DFT results

- Ti2PtAl3 (space group P3m1, no. 156): PET-OMat-S (machine-learned potential) formation energy -0.3 eV/atom
- Sn2HfTe6 (space group C2/m, no. 12): optB86b-vdW (remark: doubtful: it includes the strain energy of another functional's geometry) formation energy -0.3 eV/atom